Calculated properties

Compound; Case; Theory; Remark; net Mo gain per ALD cycle at a substrate temperature of 100 °C [atoms/nm²]; net Mo gain per ALD cycle at a substrate temperature of 200 °C [atoms/nm²]
molybdenum thermal ALD on the Mo(110) surface by alternating MoI4 and (CH3)2NNH2 pulses; doses: 10 Pa for 2 s then 100 Pa for 10 s, with 5 s purges; a mean-field microkinetic model on r2SCAN+rVV10//rev-vdW-DF2 (worse than guessing on published processes); "this model missed its lab check; saturation is unsure, as dense layers rebuild the surface; no growth of Mo; that may be false, as this functional puts deposition too far uphill"; 0.00; 0.00